Simulation summary

1. Cs$_2$GeCl$_6$ (space group Fm$\bar{3}$m), (111) surface plane, slab thickness = 22.8 Å: PBE (remark: doubtful: it includes the strain energy of another functional's geometry) surface energy σ -0.01 J m⁻²
2. YScTa$_2$O$_8$ (space group P2): LDA computed largest E$_g$ near the Fermi energy 4.079 eV, computed energy gap between occupied and unoccupied states 4.079 eV
3. MnAl$_2$O$_4$ spinel (space group Fd$\bar{3}$m), Ag$_{Mn}$ defect, 1 out of 8: PBE (remark: doubtful: the moment doesn't fit the electron count, so bands are partly filled on this k-mesh) net μ$_{spin}$ per cell 5.183 Bohr magnetons, maximum local spin moment 3.829 Bohr magnetons
4. Fe$_4$Co (space group I4/mmm), (001) surface plane, slab thickness = 21.4 Å: r2SCAN+rVV10 density of states within about 0.2 eV of the Fermi energy 0.607 states/eV per atom, spin polarization near E$_F$ -57.70 %, maximum local spin moment 3.128 Bohr magnetons
5. Ta$_2$TiC$_3$ (space group Immm), (001) surface plane, slab thickness = 18.8 Å: PBE mean NN distance 2.182 Å, geometric slab thickness excluding atomic radii 17.25 Å, min. internuclear distance 2.092 Å
6. NbWS$_3$Se (space group P3m1), Se$_{W}^{0}$ defect, 24-atom supercell, referenced to the pure elements: PET-MAD-S 1.6 (machine-learned potential) (remark: doubtful: it includes the strain energy of another functional's geometry) energy of formation 5.47 eV
7. HfSnSe2Te2 (space group Pm): optB88-vdW (remark: doubtful: it includes the strain energy of another functional's geometry) formation enthalpy -0.63 eV/atom
8. alpha-Ga$_4$GeO$_8$, Zn$_{Ga}$ defect (6-fold site), 1 out of 8: PBE substitution energy 2.91 eV